Simulation summary

RPBE predicts that regular Ga-O bond near the a-Al2O3/a-In3GaZn2O8 interface (0.4 Å into the amorphous Al2O3 from interface 1, total charge 0, reaction: Ga-O + HF → Ga-F + H-O) (remark: one path at one site in one model; not checked against measurements) has an energy of the initial state relative to the neutral site alone and HF in the gas of 0.77 eV.